Simulation summary

MgZnSeTe (R3m), substitutional As on the Se site, 1/7 substitution / HSE06 / calculated widest gap near the Fermi level 2.459 eV / calculated gap between filled and empty levels 0.000 eV
NiTeS (P3m1), 2D sheet, thickness of 4 layers / LDA / density of states within about 0.2 eV of the Fermi level 0.478 states/eV per atom
strontium copper oxide SrCu2O3 (Cmmm), substitutional Zn on the Cu site, 1/12 substitution / r²SCAN / lattice constant a 3.946 Å / lattice constant b 11.49 Å / lattice constant c 3.505 Å / mean distance from the doped site to its 4 nearest neighbours 1.964 Å / change in volume per atom 0.363 %
NiWO4 (P2/c), (010) surface, 5.6 Å film / r²SCAN (remark: not the ground state) / magnetic moment 0.33 μB per atom
Ba2Bi2O2Te3 (C2/m) / r2SCAN+D3(BJ) / formation energy -1.58 eV per atom
Pt5Se7Te3 (P1), substitutional Br on the Te site (site 3 of 3), 1/6 substitution / rVV10 / substitution energy 0.21 eV
orthorhombic AgCNS (Pnnm), substitutional Sn on the Ag site, 1/8 substitution / DD-r2SCANH / calculated gap between filled and empty levels 1.984 eV / net spin moment of the cell 1 μB / largest spin moment on one atom 0.146 μB
intermetallic Ca2Pd4InSn, (10-10)-oriented slab, thickness of about 8 Å, with substitution of the outermost Ca by Mg / r²SCAN / calculated band gap 0.00 eV
Sb3AsS6 (Pmc21) / rVV10 / lattice constant a 3.851 Å / lattice constant b 11.06 Å / lattice constant c 11.64 Å / density 4.239 g/cm³ / mean distance to the nearest neighbour 2.496 Å / mean spacing of the layers 5.820 Å
Mg2Ir3Zn6 (C2/m), (001) surface, 9.5 Å film / HSE06 / calculated band gap 0.00 eV
intermetallic Pd2Au3Cu (C2/m), neutral Au-on-Pd antisite (site 3 of 3), 36-atom host supercell, chemical potentials taken from the elemental phases / r2SCAN+SOC (remark: doubtful: it includes the strain energy of another functional's geometry) / formation energy 0.14 eV
mercury zinc sulfide HgZn7S8 (Cm), neutral Zn vacancy (site 4 of 7), 32-atom host supercell, chemical potentials taken from the elemental phases / MACE-MPA-0 (machine-learned potential) / formation energy 3.45 eV
Ba2Zn2Se3S (Pm) / HSE06 / energy of mixing from BaZnSe2 and BaZnS2 in the P42/m structure 0.652 meV/atom
silver indium sulfide AgInS2 (Pmn21), (1 0 0)-oriented surface, 10.3-Å-thick slab / r2SCAN+D4 / electron affinity 4.60 eV
scandium zirconium nitride ScZrN (P3m1), substitutional C on the N site, 1/9 substitution / OFR2 (remark: doubtful: it includes the strain energy of another functional's geometry) / substitution energy 2.17 eV
Zr3S5Te (P31m) / HSE06+D3 / lattice constant a 6.428 Å / lattice constant c 6.328 Å / density 4.119 g/cm³ / mean distance to the nearest neighbour 2.589 Å / mean spacing of the layers 6.328 Å
indium gallium zinc oxide InGaZnO4 (R3m), substitutional Co on the Ga site, 1/4 substitution / r²SCAN (remark: doubtful) / calculated widest gap near the Fermi level 0.807 eV / calculated gap between filled and empty levels 0.807 eV; vs experiment: undoped InGaZnO4 (phase not stated): band gap = 3.4 eV
ZnInGeAs3 (0 1 0) surface (Cm), 6.1-Å-thick slab / r²SCAN / surface energy 0.65 J/m²
intermetallic Zr2Pt2GaBi (I-42d) / r²SCAN / lattice constant a 6.359 Å / lattice constant c 12.67 Å / density 11.04 g/cm³ / mean distance to the nearest neighbour 2.685 Å / shortest distance between two atoms 2.651 Å
Hg (P63/mmc), (10-11) surface, 10.0 Å film / PBEsol / mean distance to the nearest neighbour 3.078 Å / distance between the film's outermost nuclei 9.230 Å / shortest distance between two atoms 2.949 Å
intermetallic URuSn (P31m), neutral Sn vacancy, 27-atom host supercell, chemical potentials taken from the elemental phases / r²SCAN (remark: doubtful: it includes the strain energy of another functional's geometry) / formation energy 2.03 eV
lead zinc oxide PbZnO2 (P4mm), 2D sheet, 1-layer / LDA / calculated band gap 0.27 eV
Cs4RhO4 (C2/m), (010) surface, 13.2 Å film / r2SCAN+D3(BJ)-ATM / ionization energy 3.49 eV
intermetallic Ag2Al (P2/m), substitutional Mg on the Ag site (next to 10 Ag and 2 Al), 1/16 substitution / r²SCAN / density of states within about 0.4 eV of the Fermi level 0.246 states/eV per atom